First-principles data

AgCuB2Se4 in P2221, temperature: 300 by Boltzmann equation in PET-MAD, on a structure that the potential relaxed and DFT didn't → coherence (tunnelling) conductivity normalised to total κL at 300 K (BTE, MLIP force constants) 17.41 %, relative contribution of four-phonon processes to the scattering of heat-carrying modes at 300 K, from the Boltzmann transport equation with a machine-learned potential 14.6 %, mean free path above which phonons carry half of the heat at 300 K (Boltzmann transport, machine-learned potential) 13.5 nm, lattice contribution to the a-axis thermal conductivity at 300 K (MLFF + BTE) 1.56 W m-1 K-1, b-axis lattice thermal conductivity at 300 K (machine-learned interatomic potential, phonon BTE) 1.47 W m-1 K-1, lattice contribution to the c-axis thermal conductivity at 300 K from Boltzmann transport theory with a machine learning potential (MLP) 1.61 W m-1 K-1